At the r2SCAN + dilute-defect thermodynamics with r2SCAN vibrations level, interstitial aluminum (Alᵢ) in AlHf (Cmcm, No. 63) (interstitial void site, not a split interstitial, lowest-energy configuration found) (remark: not checked against measurements) shows a base-10 logarithm of the equilibrium number of defects per lattice site at 400 °C in the stoichiometric compound of -23.4, a log10 of the equilibrium defect concentration per lattice site at 400 °C with 0.2 at.% excess Al of -19.9 and a log10 of the equilibrium defect concentration per lattice site at 400 °C with 0.2 at.% excess Hf of -26.8. At the RPBE + dilute-defect thermodynamics with r2SCAN vibrations level, Al vacancy in Al3Nb (I4/mmm) (site of multiplicity 4 and symmetry -4m2, D022 structure) (remark: the same calculation in r2SCAN missed its lab check on diffusion in compounds) shows a base-10 logarithm of the equilibrium number of defects per lattice site at 400 °C in the stoichiometric compound of -15.6, a log10 of the equilibrium defect concentration per lattice site at 400 °C with 0.2 at.% excess Al of -18.6 and a log10 of the equilibrium defect concentration per lattice site at 400 °C with 0.2 at.% excess Nb of -13.3. According to r2SCAN + dilute-defect thermodynamics with r2SCAN vibrations, Hf vacancy in HfSi2 (Cmcm) (remark: this method missed its lab check on diffusion in compounds) has a base-10 logarithm of the equilibrium number of defects per lattice site at 400 °C in the stoichiometric compound of -5.5, a log10 of the equilibrium defect concentration per lattice site at 400 °C with 0.2 at.% excess Hf of -11.5 and a log10 of the equilibrium defect concentration per lattice site at 400 °C with 0.2 at.% excess Si of -2.5. According to r2SCAN + dilute-defect thermodynamics with r2SCAN vibrations, a silicon-on-tantalum antisite defect (Si_Ta) in tantalum disilicide (P6₂22, No. 180) (remark: not checked against measurements) has a base-10 logarithm of the equilibrium number of defects per lattice site at 400 °C in the stoichiometric compound of -23.7, a log10 of the equilibrium defect concentration per lattice site at 400 °C with 0.2 at.% excess Si of -5.3 and a log10 of the equilibrium defect concentration per lattice site at 400 °C with 0.2 at.% excess Ta of -44.7. According to RPBE + dilute-defect thermodynamics with r2SCAN vibrations, interstitial copper (Cuᵢ) in Al₃Cu₂ (P3̄m1, No. 164) (interstitial void site, not a split interstitial, lowest-energy configuration found) (remark: not checked against measurements) has a base-10 logarithm of the equilibrium number of defects per lattice site at 400 °C in the stoichiometric compound of -2.3, a log10 of the equilibrium defect concentration per lattice site at 400 °C with 0.2 at.% excess Al of -2.3 and a log10 of the equilibrium defect concentration per lattice site at 400 °C with 0.2 at.% excess Cu of -2.3. According to RPBE + dilute-defect thermodynamics with r2SCAN vibrations, interstitial Ni in NiAl (Pm-3m) (Ni-Ni dumbbell on Ni's site, oriented about ⟨101⟩) (remark: not checked against measurements) has a base-10 logarithm of the equilibrium number of defects per lattice site at 400 °C in the stoichiometric compound of -23.4, a log10 of the equilibrium defect concentration per lattice site at 400 °C with 0.2 at.% excess Al of -25.9 and a log10 of the equilibrium defect concentration per lattice site at 400 °C with 0.2 at.% excess Ni of -22.1. At the RPBE + dilute-defect thermodynamics with r2SCAN vibrations level, a silicon vacancy defect (Vac_Si) in lutetium monosilicide (Cmcm, No. 63) (remark: the same calculation in r2SCAN missed its lab check on diffusion in compounds) shows a base-10 logarithm of the equilibrium number of defects per lattice site at 400 °C in the stoichiometric compound of -13.2, a log10 of the equilibrium defect concentration per lattice site at 400 °C with 0.2 at.% excess Lu of -2.4 and a log10 of the equilibrium defect concentration per lattice site at 400 °C with 0.2 at.% excess Si of -20.1. At the r2SCAN + dilute-defect thermodynamics with r2SCAN vibrations level, Ru vacancy in RuSi (Pm-3m) (remark: this method missed its lab check on diffusion in compounds) shows a base-10 logarithm of the equilibrium number of defects per lattice site at 400 °C in the stoichiometric compound of -2.8, a log10 of the equilibrium defect concentration per lattice site at 400 °C with 0.2 at.% excess Ru of -3.2 and a log10 of the equilibrium defect concentration per lattice site at 400 °C with 0.2 at.% excess Si of -2.3. At the r2SCAN + dilute-defect thermodynamics with r2SCAN vibrations level, interstitial aluminum (Alᵢ) in AlAu (P2₁/m, No. 11) (in an interstitial hole, non-split, lowest formation energy among the sites found, unit cell with beta = 92 deg) (remark: not checked against measurements) shows a base-10 logarithm of the equilibrium number of defects per lattice site at 400 °C in the stoichiometric compound of -13.2, a log10 of the equilibrium defect concentration per lattice site at 400 °C with 0.2 at.% excess Al of -11.4 and a log10 of the equilibrium defect concentration per lattice site at 400 °C with 0.2 at.% excess Au of -15.6. At the RPBE + dilute-defect thermodynamics with r2SCAN vibrations level, interstitial Li in Al3Li (Pm-3m) (Li-Li dumbbell on Li's site, oriented about ⟨001⟩) (remark: not checked against measurements) shows a base-10 logarithm of the equilibrium number of defects per lattice site at 400 °C in the stoichiometric compound of -13.1, a log10 of the equilibrium defect concentration per lattice site at 400 °C with 0.2 at.% excess Al of -13.2 and a log10 of the equilibrium defect concentration per lattice site at 400 °C with 0.2 at.% excess Li of -13.1. At the PBEsol + dilute-defect thermodynamics with r2SCAN vibrations level, an aluminum-on-lutetium antisite defect (Al_Lu) in LuAl₃ (Pm3̄m, No. 221) (remark: not checked against measurements) shows a base-10 logarithm of the equilibrium number of defects per lattice site at 400 °C in the stoichiometric compound of -11.5, a log10 of the equilibrium defect concentration per lattice site at 400 °C with 0.2 at.% excess Al of -2.7 and a log10 of the equilibrium defect concentration per lattice site at 400 °C with 0.2 at.% excess Lu of -22.0. At the r2SCAN + dilute-defect thermodynamics with r2SCAN vibrations level, Zr_Al antisite paired with an Al interstitial in zirconium trialuminide (I4/mmm, No. 139) (energetically most favorable configuration among those sampled, ZrAl3 prototype, Strukturbericht D0_23) (remark: not checked against measurements) shows a base-10 logarithm of the equilibrium number of defects per lattice site at 400 °C in the stoichiometric compound of -25.8, a log10 of the equilibrium defect concentration per lattice site at 400 °C with 0.2 at.% excess Al of -34.4 and a log10 of the equilibrium defect concentration per lattice site at 400 °C with 0.2 at.% excess Zr of -18.8.